DFT results

Within r2SCAN+rVV10, P63/mmc Cd(0001) on Fm-3m HfO2(111) is found to have a shortest film–substrate distance of 2.59 angstrom and a dipole-induced potential shift at the interface of 0.340 eV.

Within r2SCAN+rVV10, the tetragonal VNi<sub>3</sub>(101)/cubic CdSe(110) interface (remark: this method failed a lab check: work of separation) is found to have an interfacial work of separation of 2.55 J m⁻².

the cubic TiN(100)/cubic KCl(100) interface was studied in r2SCAN+rVV10, where its shortest film–substrate distance equals 3.09 angstrom and its dipole-induced potential shift at the interface equals 0.636 eV.

Within r2SCAN+rVV10, the tetragonal AlInP<sub>2</sub>(001) [zincblende (100)]/TiO<sub>2</sub>(100) (P4<sub>2</sub>/mnm) interface is found to have an interfacial work of separation of 0.443 J m⁻², a shortest film–substrate distance of 2.17 angstrom and a dipole-induced potential shift at the interface of -0.885 eV.

Within hybrid DFT (HSE06), Mg<sub>2</sub>Ge<sub>2</sub>AsP<sub>3</sub> [C2, No. 5] is found to have a HSE06 Fermi surface complexity factor for electrons of 1.4, a minimum eigenvalue of the electron effective mass tensor at the HSE06 level of 0.34 m_e, a largest principal electron effective mass (HSE06) of 0.40 m_e, a minimum vertical separation between the two lowest conduction bands near the CBM (HSE06) of 0.15 eV, an assured n-type complexity factor calculated with the HSE06 hybrid functional of 1 and an assured DOS mass m<sub>d</sub>* for electrons from HSE06 of 0.36 m_e.

the bcc Li(110)/hexagonal LaGa<sub>2</sub>(10-12) interface, lattice match 4 was studied in r2SCAN+rVV10, where its interfacial work of separation equals 1.85 J m⁻², its shortest film–substrate distance equals 2.60 angstrom and its ΔΦ (Li relative to LaGa<sub>2</sub>) equals -0.768 eV.

Within r2SCAN+rVV10 with HSE06 band edges, the cubic ZnS(110)/cubic Cu<sub>3</sub>VS<sub>4</sub>(110) heterointerface is found to have a VBM of ZnS relative to Cu<sub>3</sub>VS<sub>4</sub> of -1.08 eV and a CBM of ZnS relative to Cu<sub>3</sub>VS<sub>4</sub> of 0.318 eV.

a film of cubic Laves phase PrPt<sub>2</sub>(110) on tetragonal InGaP<sub>2</sub>(112) [zincblende (110)] was studied in r2SCAN+rVV10 with HSE06 band edges (remark: this method failed a lab check: a barrier's change between two metals on one substrate; 4f levels left out), where its electron injection barrier equals 0.865 eV and its hole injection barrier equals 0.915 eV.

Within DFT (r2SCAN), the Re<sub>3</sub>Zr–a-SiO<sub>2</sub> interface (remark: a learned potential made the glass) is found to have a WF_eff of 3.81 eV, a metal work function after separation from the dielectric of 3.42 eV and a W<sub>sep</sub> (unrelaxed) of 2.29 J m⁻².

Within r2SCAN+rVV10, Fm-3m Ag(111) on I-42m Zr3GeO8(001), fit 2 is found to have a shortest film–substrate distance of 2.40 angstrom and a dipole-induced potential shift at the interface of 0.128 eV.

the cubic SrMg(100)/cubic TiN(100) interface was studied in r2SCAN+rVV10, where its interfacial work of separation equals 1.52 J m⁻², its shortest film–substrate distance equals 2.10 angstrom and its ΔΦ (SrMg relative to TiN) equals 0.691 eV.

the α-Al(111)/orthorhombic Ag<sub>2</sub>SO<sub>4</sub>(001) interface was studied in r2SCAN+rVV10 (remark: this method failed a lab check: work of separation), where its interfacial work of separation equals 1.36 J m⁻².